[PBEsol] α-cristobalite SiO2(101) with 4.9 single silanols per nm², band of the O-H stretch of weakly hydrogen-bonded OH bonded to Si (2 modes per cell) at the reacting site before the step O-H* + SiPh(OMe)3 → O-SiPh(OMe)2* + MeOH, 1.6 nm² cell (remark: not checked against measurements; rough, from few k-points): infrared intensity (per cell, summed over both in-plane directions) = 1100 km/mol
[PBEsol] H–Si(100)(2×1) with one Si–H bond per dimer atom, band of the bend of CH bonded to two C and Hf (the 6th highest in wavenumber of 6 such; 3 modes per cell) at the reacting site after the step Si-H* + HfCp(NMe2)3 → Si-Hf(C5H5)(NMe2)2* + HNMe2, 1.2 nm² per periodic cell (remark: not checked against measurements; the product may have lower forms): infrared intensity (per cell, field normal to the surface) = 18 km/mol